First-principles data

Fe4LuGe2 (100) (P42/mnm), 10.5 Å film | HSE06 (remark: doubtful) | electron work function: 4.52 eV
CuNiBa2 (11-20) (R3m), 4.3 Å film | HSE06 | electron work function: 2.46 eV
Ta2NiF12 (P-1) | r2SCAN+rVV10 | volume: 12.9 A^3/atom
Sr2ZnPBi (100) (Cmc21), 8.8 Å film | r2SCAN | electron affinity (EA): 2.71 eV
Li2AuSn2 (I41/amd), (001) surface, 4.9 Å film | r2SCAN | mean NN distance: 2.716 Å | film thickness (nucleus to nucleus): 3.220 Å | min. internuclear distance: 2.660 Å
CaMnAsH (P4/nmm), neutral H vacancy, 32-atom cell | LDA | density of states within about 0.4 eV of the Fermi energy: 0.619 states/eV per atom | spin polarisation of the electronic states near the Fermi level: -17.91 % | M_tot per cell: 29.85 μB | maximum site-projected spin moment: 3.891 μB
Sn2Ta (P3212), As(Sn), 1 in 18 | r2SCAN | density of states within about 0.4 eV of the Fermi energy: 0.393 states/eV per atom
LiCN4H2O (P-1), 2D sheet, 2 layers | r2SCAN+D3(BJ) | electron effective mass: 4.73 m_0
InPd3Mg4 (P4/mmm) | HSE06 | density of states within about 0.4 eV of the Fermi energy: 0.291 states/eV per atom
AlCrTi4N2 (P-6m2) | PBEsol | ΔE_f: -1.05 eV atom⁻¹
MoRh3Al2 (P4/mmm), Fe substituting for Rh (13-fold site), 1 in 12 | r2SCAN | unit-cell edge length a: 2.871 Å | unit-cell edge length c: 9.837 Å | avg. dopant–NN distance (13 neighbors): 2.698 Å | ΔV_atom/V_atom: -0.815 %
Mn2MgO8 (P-3m1), 2D sheet, 3 layers | r2SCAN+rVV10 (remark: doubtful) | orientationally averaged effective hole mass (harmonic average): 2.117 m_0